Compound & Symmetry & System & Method & Remark & Result \\
\hline
Pt$_4$Cu & C2/m, no. 12 & point defect Fe$_{Cu}$, 1 in 6 & DFT-r2SCAN & doubtful: the average over energy may be far from the value at the Fermi level itself, and can even change the other way & mean density of states in a window of roughly ±0.4 eV centred on E$_F$ 1.008 states/eV per atom \\
ScNi$_2$Zn$_{10}$ & P-1, no. 2 & neutral point defect V$_{Zn}$ (site 5 of 6), 26-atom cell, from the pure elements & TM & doubtful: it includes the strain energy of another functional's geometry & defect formation enthalpy ΔH$_f$ 1.57 eV \\
CsKTi2O12I2 & C2 & - & DFT (LDA) & - & electron band mass 0.76 m_e \\
Pt$_4$Cu$_3$Al$_3$(11-20) surface & P3m1, no. 156 & 6.2 Å film & DFT-r2SCAN & - & average nearest-neighbor distance 2.486 Å; vertical distance between the film's topmost and bottommost nuclei 4.252 Å; minimum interatomic distance 2.444 Å \\
HfSnSe2Te2 & C2/m & (010) surface, 7.7 Å film & DFT-r2SCAN & doubtful: the gap is so narrow that the bands may be crossed or inverted & theoretical smallest direct gap 0.117 eV \\
palmierite-type Ba$_3$Nb$_2$O$_8$ & - & point defect Er$_{Nb}$, 1 in 4 & DFT-HSE06 & - & theoretical highest occupied to lowest unoccupied eigenvalue gap 0.969 eV; cell spin magnetic moment 5 Bohr magnetons; largest local spin magnetic moment μ$_{spin}$ 3.063 Bohr magnetons \\
Ga$_7$As$_6$Sb & I-4m2, no. 119 & neutral point defect V$_{As}$ (site 3 of 3), 28-atom cell, from the pure elements & DFT-PBEsol & - & defect formation enthalpy ΔH$_f$ 2.74 eV \\
CaPb & P4/mmm, no. 123 & - & DFT-HSE06 & - & theoretical energy gap 0.00 eV \\